scission of the Si-N bond of SiF3-NHSiH3 (a Si3N4 model cluster) by OH⁻ in aqueous solution, no extra explicit H2O, [etchant] = 1 M, associative mechanism
functional: r2SCAN-D4/SMD//B3LYP-D4
remark: this method missed its lab check; the change with temperature is unreliable; with so few waters the barrier may be far off; ωB97M-V's Si-N barriers are far below those from measured etch rates
log10 of the Eyring rate constant per bond (s⁻¹) at 80 °C and 1 M etchant: -2.6

H3O⁺-assisted hydrolysis of Zr(OH)3–OZr(OH)3 (a cluster mimicking ZrO2) at the Zr–O bond in water, 4 extra explicit H2O, [etchant] = 1 M, hydrolysis pathway
functional: LC-ωPBE-D3(BJ)/SMD//B3LYP-D4
remark: this method missed its lab check; the change with temperature is unreliable; the metal has fewer neighbors than in many solids, so may react far more easily than its film; the metal may hold too few waters; ωB97M-V's barriers on metals are below measured ones; forms with a further bridge, which can be much lower, were left out
log10 of the Eyring rate constant per bond (s⁻¹) at 80 °C and 1 M etchant: 4.9
log10 of the Eyring rate constant per bond (s⁻¹) at 160 °C and 1 M etchant: 6.3